Calculated properties

| compound | symmetry | system | method | result |
|---|---|---|---|---|
| NbC | - | (0001) film, about 9 Å thick, with Ta for the outermost Nb | PBE | mean NN distance 2.100 angstrom; thickness between the outermost atoms 6.789 angstrom; dNN between a substituted site and the rest of the film 2.052 angstrom |
| monoclinic LaTaO4 (lanthanum tantalate) | C2/m | (110) facet, film 7.7 angstroms in thickness | PBEsol | mean NN distance 1.975 angstrom; slab thickness between the outermost nuclei 6.698 angstrom; shortest interatomic contact 1.846 angstrom |
| orthorhombic Al2 Ga1 | Immm | (001) facet, film 13.0 angstroms in thickness | PBE | mean NN distance 2.860 angstrom; slab thickness between the outermost nuclei 11.46 angstrom; shortest interatomic contact 2.850 angstrom |
| Mg2Zn | C2/m | (001) surface, 21.3 Å film | PBEsol | mean NN distance 2.750 angstrom; slab thickness between the outermost nuclei 19.75 angstrom; shortest interatomic contact 2.600 angstrom |
| tetragonal Co1 Ni1 Si1 Sn1 | P4mm | (110) facet, film 9.1 angstroms in thickness | LDA | mean NN distance 2.302 angstrom; slab thickness between the outermost nuclei 7.461 angstrom; shortest interatomic contact 2.184 angstrom |
| rhombohedral Ag1 Al6 | R-3 | (11-20) facet, film 3.8 angstroms in thickness | PBEsol | mean NN distance 2.728 angstrom; slab thickness between the outermost nuclei 2.779 angstrom; shortest interatomic contact 2.706 angstrom |
| GeCSi6 | Cm | (010) surface, 7.3 Å film | r2SCAN | mean NN distance 2.102 angstrom; slab thickness between the outermost nuclei 6.458 angstrom; shortest interatomic contact 1.798 angstrom |
| trigonal YF3 (yttrium fluoride) | P-3m1 | (10-10) facet, film 6.8 angstroms in thickness | PBEsol | mean NN distance 2.196 angstrom; slab thickness between the outermost nuclei 5.476 angstrom; shortest interatomic contact 2.176 angstrom |